First-principles data

With r2SCAN on HSE06 geometries, we obtain for a nearest-neighbor F_{O}–F_{i} pair in alpha-quartz SiO2 (charge -1, spin 1/2, about C1 symmetry, nucleus: F with 1 Si at 1.67 Å, part of the defect, 2.8 Å from the atom with the most spin) (remark: this charge is never the stable one) a Voronoi spin population of the atom of 0.060 electrons.
With DD-PBE0 on HSE06 geometries, we obtain for a nearest-neighbor Ga_{Zn}–v_{Zn} pair in InGaZnO4 (indium gallium zinc oxide) in P2/m (Ga and Zn ordered in rows, charge 0, spin 1/2, about Cs symmetry, nucleus: Ga with 5 O at 1.86 to 2.15 Å, 4.47 Å from the atom with the most spin, mean of 2 alike) (remark: this charge is never the stable one; the isotropic part lacks core polarization) a ⁶⁹Ga isotropic hyperfine coupling of -6.60 MHz and a Ga-69 dipolar hyperfine constant A_dip (A∥ = A_iso + 2A_dip) of 0.42 MHz.